Computed values

A vacancy of O next to a vacancy of Sn in rutile SnO2 (P42/mnm) (charge -1, spin 1/2, about C1 symmetry, nucleus: Sn with 6 O at 2.02 to 2.08 Å, 2.07 Å from the atom with the most spin) was studied in r2SCAN on HSE06 geometries (remark: the isotropic part lacks core polarization), where its isotropic ¹¹⁹Sn hyperfine coupling a equals 246 MHz and its axial ¹¹⁹Sn hyperfine coupling b (A∥ = a + 2b) equals 5.58 MHz.